At the r2SCAN level, a carbon–carbon defect pair (C$_{Al}$–C$_{Al}$) in alpha-Al$_{2}$O$_{3}$ (No. 167) (charge -2, Ci symmetry) shows a C–C bond length at the defect of 1.306 Å and a total spin magnetic moment of 0 Bohr magnetons.